Calculated properties

[PET-OMat-S+D3(BJ) (machine-learned potential)] Sb2Se2BrCl [Pm]: highest zone-centre vibration of the computed cell = 219.3 cm⁻¹, energy of mixing from SbSeCl and SbSeBr in the P3m1 structure = 0.936 meV/atom
[r2SCAN] RbCs3HFBr2 [Pm]: highest zone-centre vibration of the computed cell = 566.5 cm⁻¹, energy of mixing from Rb4HFBr2 and Cs4HFBr2 in the P2/m structure = 6.479 meV/atom
[r2SCAN] SiGe7O16 [P1]: highest zone-centre vibration of the computed cell = 1104 cm⁻¹, energy of mixing from SiO2 and GeO2 in the C2/c structure = 3.342 meV/atom
[r2SCAN] Hg2Cd2SSe2Te [C2]: highest zone-centre vibration of the computed cell = 261.8 cm⁻¹, energy of mixing from Cd4SSe2Te and Hg4SSe2Te in the I-42m structure = 3.939 meV/atom
[PBEsol] KRbCs2Cl2F2 [P2/m]: highest zone-centre vibration of the computed cell = 201.7 cm⁻¹
[PET-OMat-S (machine-learned potential)] Cr3VB2 [Fmm2]: highest zone-centre vibration of the computed cell = 637.4 cm⁻¹
[PBEsol] fluorite CdF2 [Fm-3m]: highest zone-centre vibration of the computed cell = 301.2 cm⁻¹
[MACE-MPA-0 (machine-learned potential)] Zr2SiGeTeSe [Pmm2] (remark: doubtful: it relaxed to a cell whose proportions differ from the given one's by over 8%): highest zone-centre vibration of the computed cell = 268.6 cm⁻¹, energy of mixing from Zr2Si2TeSe and Zr2Ge2TeSe in the P4mm structure = 2.012 meV/atom
[r2SCAN] BiInY2O7 [Ama2]: highest zone-centre vibration of the computed cell = 720.6 cm⁻¹
[PBEsol] NbAlPb2O6 [Fm-3m]: highest zone-centre vibration of the computed cell = 805.9 cm⁻¹, Poisson's ratio (Hill average) = 0.280, longitudinal speed of sound in a polycrystal = 5.982 km/s, transverse speed of sound in a polycrystal = 3.305 km/s, elastic Debye temperature = 479.4 K
[PBEsol] AlZnAgSe3 [P1]: highest zone-centre vibration of the computed cell = 378.4 cm⁻¹
[r2SCAN] TiZr3N4O2 [Amm2]: highest zone-centre vibration of the computed cell = 853.5 cm⁻¹, energy of mixing from Zr2N2O and Ti2N2O in the I4/mmm structure = 24.31 meV/atom
[PBEsol] NiMg2O3 [Immm], -1.5% [100] uniaxial strain, lateral dimensions fixed: highest zone-centre vibration of the computed cell = 551.8 cm⁻¹, largest spin moment on one atom = 1.447 μB, energy relative to the unstrained cell = 2.203 meV/atom, uniaxial stress, positive in tension = -5.235 GPa
[r2SCAN+D3(BJ)-ATM] Ba8P4SO [C2/m]: highest zone-centre vibration of the computed cell = 352.9 cm⁻¹
[PBEsol] K2CsTeH [P4/mmm]: highest zone-centre vibration of the computed cell = 881.9 cm⁻¹
[PBEsol] BiYO2Se [I4mm]: highest zone-centre vibration of the computed cell = 564.1 cm⁻¹
[PET-OMat-S (machine-learned potential)] Ir3Fe [P4/mmm], (001)-plane biaxial strain: +2.25%: highest zone-centre vibration of the computed cell = 212.2 cm⁻¹, energy relative to the unstrained cell = 16.52 meV/atom, mean in-plane stress, positive in tension = 8.309 GPa
[PBEsol] chalcopyrite SnMgP2: highest zone-centre vibration of the computed cell = 359.1 cm⁻¹
[PBEsol] RbCsSbF5 [Amm2]: highest zone-centre vibration of the computed cell = 521.2 cm⁻¹, energy of mixing from Rb2SbF5 and Cs2SbF5 in the Cmcm structure = 3.684 meV/atom
[r2SCAN] Ga2Te3 [I41md]: highest zone-centre vibration of the computed cell = 254.0 cm⁻¹
[SevenNet-0 (machine-learned potential)] IrGe [P63/mmc]: highest zone-centre vibration of the computed cell = 201.2 cm⁻¹
[r2SCAN] PbZr3O8 [C222]: highest zone-centre vibration of the computed cell = 758.2 cm⁻¹, energy of mixing from PbO2 and ZrO2 in the I41/amd structure = 16.41 meV/atom
[PBEsol] MnKO2 [P2/c]: highest zone-centre vibration of the computed cell = 610.9 cm⁻¹, largest spin moment on one atom = 3.173 μB
[r2SCAN] Sn5Ni4Ge3 [P-43m]: highest zone-centre vibration of the computed cell = 217.9 cm⁻¹, energy of mixing from NiSn2 and NiGe2 in the Fm-3m structure = 38.41 meV/atom